Computed values

compound  system  method  remark  result
gaseous Co(C15H27Si)(C6H10) (C15H27Si has SMILES Cc1c(C)c([Si](C)(C)C(C)(C)C)[c-](C)c1C, C6H10 has SMILES C=C(C)C(=C)C)  from the crystal with space group P-1, 2 formula units per primitive cell, hypothetical packing copied from the Rh analogue  rev-vdW-DF2  -  dipole moment 1.87 D; average Co-C bond distance 2.029 Å
F-for-O substitution in amorphous Ga-Zn oxide with 1 Ga to every 1 Zn  O site, original bond lengths 1.91 Å (Ga) and 1.98, 2.00, 2.02 Å (Zn)  HSE06 (relaxed in HSE06)  a learned potential made the glass; not checked against measurements; one site in one model  charge-state transition level (+/-) under the CBM -0.68 eV